compound & symmetry & system & functional & remark & result \\
\hline
La2FeIr4Ge3 & P-4m2 & - & PBEsol+SOC & not the ground state & net spin moment 0.24 μB/atom \\
CdTe2O5 & C2/c & - & SevenNet-l3i5+D3(BJ) (machine-learned potential) & - & Hill shear modulus 19.06 GPa; aggregate Young's modulus Y (VRH) 51.02 GPa; Hill-averaged Poisson ratio 0.339; polycrystalline longitudinal elastic wave velocity v$_{l}$ 3.664 km/s; v$_{t}$ (polycrystal) 1.810 km/s; Debye temperature from elastic constants 240.2 K \\
Ir$_{4}$Hg$_{3}$Si & I4/mmm & - & MS1 & - & electronic density of states near the Fermi level (within about 0.2 eV) 0.693 states/eV per atom \\
InBiSe$_{2}$ & P4/mmm & - & HSE06 & doubtful: it includes the strain energy of another functional's geometry & formation energy from the elements -0.30 eV/atom \\
La2NiAl4Ge2 & I4/mmm & +2.4% biaxial strain in the (100) plane, other dimensions held & r²SCAN & - & computed band-gap energy 0.00 eV \\
CuO (cupric oxide) & P2$_{1}$/c & at the lattice parameters of AgO & r²SCAN & - & mean nearest-neighbor separation 1.881 Å; average distance from the Cu site to its first coordination shell 1.937 Å \\
KReF$_{6}$ & Fm$\bar{3}$m & - & LDA & doubtful: the average over energy may be far from the value at the Fermi level itself, and can even change the other way & electronic density of states near the Fermi level (within about 0.2 eV) 1.017 states/eV per atom \\
Sr5O4Se & C2/m & - & HSE06 & - & computed minimum vertical band gap 2.952 eV \\